First-principles data

According to DFT (r2SCAN), the (210) facet of ordered MoFeGe<sub>0.25</sub>Si<sub>0.75</sub> (No. 31) has a surface energy of 2.29 J m⁻².

According to r2SCAN+rVV10, the (001) facet of V<sub>3</sub>Te<sub>2</sub> (No. 139) has a surface energy of 0.23 J m⁻².

At the r2SCAN+rVV10 level, the (001) facet of AgAl<sub>2</sub>SbSe<sub>2</sub> (No. 119) (remark: may be polar) shows a surface energy of 1.08 J m⁻².

According to DFT (r2SCAN), the (120) facet of Zr<sub>3</sub>O (No. 74) has a surface energy of 1.88 J m⁻².

According to DFT (r2SCAN), the (001) facet of VMnB<sub>2</sub> (No. 38) has a surface energy of 2.91 J m⁻².

Measurements on TiO2 (rutile, P42/mnm) find a mean surface energy of 2.2 J/m² (surface enthalpy). According to DFT (r2SCAN), the (10-1) facet of titania (No. 5) has a surface energy of 0.83 J m⁻².

At the DFT (r2SCAN) level, the (101) facet of tripotassium vanadate (No. 121) shows a surface energy of 0.24 J m⁻².

According to DFT-PBEsol, the (210) facet of Hf<sub>3</sub>Ni<sub>8</sub>Zn<sub>5</sub> (No. 221) (non-spin-polarized) has a surface energy of 2.12 J m⁻².

At the DFT (r2SCAN) level, the (110) facet of Y<sub>2</sub>Be<sub>2</sub>ZrO<sub>7</sub> (No. 15) shows a surface energy of 0.86 J m⁻².

At the DFT (r2SCAN) level, the (20-21) facet of D019 WCo<sub>3</sub> shows a surface energy of 2.99 J m⁻².

According to r2SCAN+U, the (1-10) facet of La<sub>3</sub>Mg<sub>4</sub>Sb<sub>5</sub>O<sub>21</sub> (No. 1) has a surface energy of 1.30 J m⁻².

According to DFT (r2SCAN), the (11-20) facet of Mn<sub>4</sub>CuZnGa<sub>2</sub> (No. 166) has a surface energy of 1.41 J m⁻².